First-principles data

Compound & Space group & Case & Functional & Remark & Result \\
\hline
monoclinic HfO2 & - & C–vacancy defect pair (CO–VO), q = -2, 4-fold coordinated O site, host O–Hf bond lengths 2.14–2.25 Å & r2SCAN meta-GGA & - & Bader effective charge of an individual O atom at a distance of 3.9 Å from the defect center -1.37 e; Bader effective charge of an individual O atom at a distance of 4.0 Å from the defect center -1.36 e; Bader effective charge of an individual O atom at a distance of 4.7 Å from the defect center -1.30 e; Bader effective charge of an individual O atom at a distance of 5.3 Å from the defect center -1.30 e \\
the gas-phase dissociation In(SH) → In + SH & - & - & PBE0-D3(BJ)//ωB97X-D3(BJ) & not checked against measurements & BDE at 0 K 3.19 eV \\
beta-Si3N4 & P6_3/m, #176 & C–vacancy defect pair (CSi–VN), charge 0, spin 1/2, on the N site with 3 Si at a mean 1.73 Å, about Cs symmetry, nucleus: Si with 3 N at 1.75 to 1.77 Å, 3.28 Å from the atom with the most spin & DD-PBE0 on HSE06 geometries & the isotropic part lacks core polarization & ²⁹Si a_iso -9.89 MHz; anisotropic ²⁹Si hyperfine constant b (A∥ = a + 2b) -1.38 MHz \\
gas-phase reaction P(OEt)3 + H2O → P(OH)(OEt)2 + EtOH & - & - & PBE0-D3(BJ) & not checked against measurements & reaction enthalpy at 298 K 9.4 kJ mol⁻¹; molar reaction entropy Δ_rS_m at 298 K and 1 bar 28 J/(mol K) \\
SiCl2F2* dissociation into SiCl2F* and F* on the Si-terminated C49-TiSi2(021) surface (a < c < b) & - & - & rev-vdW-DF2 & this method missed its lab check & barrier height from the adsorbed reactant to the transition state 0.85 eV; transition-state energy relative to the gas-phase reactant 0.55 eV \\
otherwise bare Si(001)-(2×1) with one C atom immediately beneath the site & - & reaction SiH2* → SiH* + H* (decomposition of an adsorbed fragment; the group's H moves to a surface Si atom that is bonded to its site) bridging neighbouring atoms of two dimers in one row (Si and Si), 2.36 nm² surface cell & r²SCAN+rVV10 & not checked against measurements & reaction energy to the product at the most stable site found -0.59 eV \\
amorphous indium gallium zinc oxide with an atomic ratio of In:Ga:Zn = 5:1:3 & - & O atom (bonded to 2 In and 2 Zn at 1.94 to 2.14 Å), pristine, quenched model 3 & HSE06 on r²SCAN geometries & such values missed their lab check; a learned potential made the glass & NQCC C_Q for ¹⁷O 2.35 MHz \\
t-ZrO2 & - & Li at an interstitial site (Li_i) & r²SCAN with HSE06 band edges & a lower state may be missing; a further charge may be stable & maximum stable charge state 1 e; minimum stable charge state 0.00 e \\
SiHCl3 on W(110) & - & - & optB88-vdW//rev-vdW-DF2 & the same calculation in rev-vdW-DF2 missed its lab check on binding energies; some starts fell apart, so it may be short-lived & harmonic free energy of adsorption at 10 Pa and 200 °C 0.62 eV; harmonic free energy of adsorption at 10 Pa and 300 °C 0.86 eV; harmonic free energy of adsorption at 10 Pa and 400 °C 1.10 eV \\
surface reaction BH3* + Cl* ⟶ BH2* + HCl* on the Ni(111) slab & - & - & harmonic transition-state theory on optB88-vdW//rev-vdW-DF2 & the same calculation in rev-vdW-DF2 missed its lab check on barriers; probably too high; only an estimate, as no saddle converged & log10(kf/s⁻¹) at 200 °C, per site at unit coverages -1.8; log10(kf/s⁻¹) at 300 °C, per site at unit coverages 1.4; log10(kf/s⁻¹) at 400 °C, per site at unit coverages 3.7; lg(k_rev/s⁻¹) at 300 °C, site-normalised, unit coverages 12.1 \\
gaseous TeI3 & - & name: tellurium triiodide & ωB97M-V//ωB97X-D3(BJ) & - & energy change on structural relaxation of the cation after vertical ionization -0.88 eV; energy of the relaxed anion relative to the anion at the neutral geometry -0.85 eV \\
dissociation of BH2N(C(CH3)(NCH3))(CH3)* into BHN(C(CH3)(NCH3))(CH3)* and H* on Co(0001) & - & - & r²SCAN+rVV10//rev-vdW-DF2 & not checked against measurements & reaction energy E_rxn, non-interacting separate adsorbates 0.35 eV \\